Computed values

* amorphous In-Zn oxide (In:Zn = 2:1), In atom (neighbours O at 2.07, 2.12, 2.15 and 2.18 Å; H at 1.84 Å; nearest metal Zn at 3.23 Å; 1.84 Å from the defect) at an O vacancy holding two H (charge 0; as two H on metals; the missing O was bonded to 3 In and 1 Zn; nearest metals In at 2.0 Å, In at 2.1 Å, In at 2.4 Å, Zn at 2.7 Å and In at 3.3 Å): LAK ΔSCF on r2SCAN geometries (remark: not checked against measurements; a learned potential made the glass) ΔBE(In 3d) relative to the In mean in the defect-free film 0.05 eV
* amorphous In-Ga-Zn oxide (In:Ga:Zn = 3:2:1), In atom (with a share of the trapped electrons; neighbours O at 2.11, 2.12 and 2.17 Å; nearest metal In at 2.90 Å; 3.02 Å from the defect) at interstitial H (charge -1; as a hydroxyl; nearest metals Ga at 2.4 Å, In at 2.5 Å, In at 2.8 Å, In at 3.0 Å and In at 3.6 Å): HSE06 ΔSCF on r2SCAN geometries (remark: not checked against measurements; a learned potential made the glass; it may ionize in a larger cell; metals trap two of the electrons, and in HSE06 such forms are almost never as stable as charge +1; without the cell's charged background, about 0.2 eV higher per unit of positive charge) ΔBE(In 3d) relative to the In mean in the defect-free film -0.90 eV
* amorphous indium gallium oxide with an atomic In:Ga ratio of 2:1, In atom (with a share of the trapped electrons; neighbours O at 2.09, 2.14, 2.22 and 2.40 Å; nearest metal In at 2.76 Å; 2.55 Å from the defect) at interstitial H (charge -1; as a hydroxyl; nearest metals Ga at 2.5 Å, In at 2.5 Å, In at 2.9 Å, In at 2.9 Å and Ga at 2.9 Å): LAK ΔSCF on r2SCAN geometries (remark: not checked against measurements; a learned potential made the glass; metals trap two of the electrons, and in HSE06 such forms are almost never as stable as charge +1; includes a lasting rearrangement of the glass; without the cell's charged background, about 0.2 eV higher per unit of positive charge) ΔBE(In 3d) relative to the In mean in the defect-free film -0.10 eV